Computed values

Crystal; Space group; Functional; Width of hyperbolic range [eV]; Mean interband ε2 from 800 to 2500 nm
SrAgAu2Ga; I-4m2, no. 119; DFT (r2SCAN); 0.00; 38
YAg3Zn8; P3m1, no. 156; DFT (r2SCAN); 0.00; 55
Mg3RhZn8; R3m; DFT (r2SCAN); 0.00; 45
Ca5ScAu6; Cmmm, no. 65; DFT (r2SCAN); 0.00; 20